First-principles data

According to HSE06, Ba₄Co₂Cu₄O₄SSe₃ (Amm2, No. 38) has a magnetic moment of 0.3 μB per atom.

According to LDA, Co₃SiU₂ (P6₃/mmc, No. 194) has a magnetic moment of 0.0 μB per atom.

According to GGA-PBEsol, Cl₆Na₂Pu (C2/m, No. 12) has a magnetic moment of 0.4 μB per atom.

At the PBEsol+SOC level, the (100) surface of NdZnAsO (P4/nmm) (4.0 Å film) shows a magnetic moment of 0.8 μB per atom.

According to PBEsol+SOC, CoNi₆Pt (P6̄m2, No. 187) has a magnetic moment of 0.7 μB per atom.

According to HSEsol, a (100)-oriented surface of CuGd₂O₄ (I4/mmm, No. 139) (film thickness 3.9 Å) has a magnetic moment of 2.1 μB per atom.

At the EV93 level, Cl₆Mn₂Pb (P3̄1m, No. 162) shows a magnetic moment of 1.1 μB per atom.

According to HSEsol, Co₃NiRu₂ (P3m1, No. 156) (remark: doubtful: the cells may be in different spin or electronic states, so their differences needn't come from the stated change) has a magnetic moment of 1.1 μB per atom.

According to HSE06, a (110)-oriented surface of CoGaMnPt (F4̄3m, No. 216) (film thickness 8.4 Å) has a magnetic moment of 1.5 μB per atom.

According to r²SCAN, a (100)-cut slab of Co₂MoPt (approximately 7 Å thick, with Ni on the outermost Co sites) has a magnetic moment of 0.3 μB per atom.

At the GGA-PBEsol level, a (100)-oriented surface of InPt₂Pu₂ (P4/mbm, No. 127) (film thickness 11.3 Å) (remark: not the ground state) shows a magnetic moment of 2.1 μB per atom.

In the lab, Fe0.8Ni0.2 (alloy) shows a saturation moment per atom of 2.22 μB. According to r²SCAN+rVV10, Fe₄Ni (R3̄m, No. 166) has a magnetic moment of 2.4 μB per atom.

According to r²SCAN, FeNi5Ga2 (I4/mmm) has a magnetic moment of 0.6 μB per atom.

At the r²SCAN level, the (11-20) surface of hexagonal perovskite RbCoCl3 (P63/mmc) (10.4 Å film) shows a magnetic moment of 0.6 μB per atom.

At the GGA-PBEsol level, a (112̄0)-oriented surface of AsCoO₆Sr (P312, No. 149) (film thickness 9.7 Å) shows a magnetic moment of 0.2 μB per atom.

At the GGA-PBEsol level, a (112̄0)-oriented surface of HoLiSe₂ (R3̄m, No. 166) (film thickness 4.0 Å) shows a magnetic moment of 1.0 μB per atom.